Simulation summary

optB88-vdW run on PdAu12In6 in R-3, (0001) surface, 8.0 Å film finished: workfunction = 4.82 eV
DFT (r2SCAN) run on Pd1 Se6 W1 Zr1, Cl(Se) (site 4 of 6) in a sheet, substitution level 1/18 (remark: doubtful) finished: workfunction = 5.48 eV
DFT-PBEsol run on Pt in P63/mmc, (10-10) surface, 9.5 Å film finished: workfunction = 5.62 eV [observed: Pt (Fm-3m): work function 5.32 eV (effective work function)]
DFT-PBEsol run on NbCrN in P4/nmm, (110) surface, 10.6 Å film finished: workfunction = 3.86 eV
DFT-PBEsol run on C1 Hf1 In1 Nb1 in P-3m1, (11-20) surface plane, 6.4 Å thin film finished: workfunction = 3.57 eV
DFT (r2SCAN) run on Ge1 Nb4 Se8 in F-43m, (001) surface plane, 15.6 Å thin film finished: workfunction = 4.73 eV
DFT (r2SCAN) run on Rh2InSn in I4/mmm, (100) surface, 8.7 Å film finished: workfunction = 4.63 eV
DFT-PBEsol run on Au1 Bi2 Pd3 Sb6 in R-3, (0001) surface plane, 3.7 Å thin film finished: workfunction = 4.23 eV